DFT results

crystal, space group, system, functional, remark, result
Ag₂Ba, "P6/mmm, No. 191", "(10-10) surface plane, top layer Ag, then Ba", r2SCAN, -, E_vac − EF 3.75 eV
2H-moly disulfide, "P6₃/mmc, No. 194", Re–O complex (Re_Mo–O_S), HSE06, -, (0/+1) CTL above the VBM 0.91 eV; (0/+1) CTL below the CBM 0.53 eV
bridgmanite (MgSiO3), Pnma, Si on Mg's site, r²SCAN with HSE06 band edges, further charges may be stable, (+1/+2) CTL above the VBM 4.88 eV; (+1/+2) CTL below the CBM 3.05 eV; (0/+1) CTL above the VBM 5.45 eV; (0/+1) CTL below the CBM 2.48 eV; (−2/0) CTL above the VBM 7.10 eV; (−2/0) CTL below the CBM 0.83 eV
Zn2TeS, Cm, "N on Te's site, site 2a at 0.43 0 0.79, in the growth that favours it most", r²SCAN with HSE06 band edges, -, "E_f(q = 0, EF = E_VBM) 2.63 eV; E_f(q = -1, EF = E_VBM) 2.67 eV"
CuDyBaTe₃, "Cmcm, No. 63", "Cu vacancy migration, ion charge: 1, path: the easiest", HSE06 on a learned potential's paths, -, migration energy 1.40 eV
CoSm₂BaO₅, "Immm, No. 71", "(100) surface plane, top layer CoSm2BaO5, then CoSm2BaO5", r²SCAN+U, -, change in distance of the outermost Sm atoms from the slab midplane on relaxation -0.11 angstrom; change in distance of the outermost Co atoms from the slab midplane on relaxation 0.01 angstrom; change in distance of the outermost Ba atoms from the slab midplane on relaxation -0.39 angstrom
rock-salt magnesium monoxide, -, F–Al complex (F_O–Al_Mg), HSE06, -, (0/+2) CTL above the VBM 5.91 eV; (0/+2) CTL below the CBM 0.63 eV
Cs2ZrF6, P-3m1, interstitial H, HSE06, -, (−1/+1) CTL above the VBM 6.34 eV; (−1/+1) CTL below the CBM 2.87 eV
carborundum, -, "interstitial H (Hᵢ) diffusion, 4H, q = +1", HSE06, this method missed its lab check, ΔEm for migration in the (0 0 1) plane 0.57 eV
monoclinic ZrO2, P21/c, La on Zr's site next to Nb on Zr's site, r2SCAN, the host may rearrange around La_Zr–Nb_Zr(+2); the host may rearrange around La_Zr(+1), association energy for La_Zr⁺¹ + Nb_Zr⁺¹ ⇌ (La_Zr-Nb_Zr)⁺² (> 0 is attractive) -0.03 eV
chalcopyrite cadmium tin diphosphide, -, "(103) surface plane, top layer half a layer of P, then Sn, P and Cd", r²SCAN+rVV10, -, azimuthally averaged tensile surface stress 1.0 N/m
ScFe6Ge6, P6/mmm, "(10-11) surface, ending in half a plane of Sc over Ge", r2SCAN, -, azimuthally averaged tensile surface stress 1.8 N/m
Bi₂Te₂S, "R3m, No. 160", -, r²SCAN+rVV10, -, E_exf 20.9 meV/Å²; exfoliation energy 66 meV/atom; ΔV_vac across the monolayer 0.85 eV; monolayer thickness t (top to bottom atomic plane) 7.28 angstrom
WC-type zirconium monotelluride, -, "(11-20) surface plane, top layer half a layer of ZrTe, then ZrTe", r2SCAN, -, E_vac − EF 3.83 eV
ZnMgSe₂, "Pna2₁, No. 33", "Se vacancy (V_Se), site at 0.09 0.13 0.38, multiplicity 4, Wyckoff letter a", r²SCAN+rVV10 with HSE06 band edges, -, (0/+2) CTL above the VBM 1.63 eV; (0/+2) CTL below the CBM 1.50 eV; (−1/0) CTL above the VBM 2.95 eV; (−1/0) CTL below the CBM 0.18 eV; (−2/−1) CTL above the VBM 3.04 eV; (−2/−1) CTL below the CBM 0.08 eV
NiAs-type cobalt monoselenide, -, "(0001) surface plane, top layer half a layer of Se, then Co", r2SCAN, -, change in distance of the outermost Se atoms from the slab midplane on relaxation 0.00 angstrom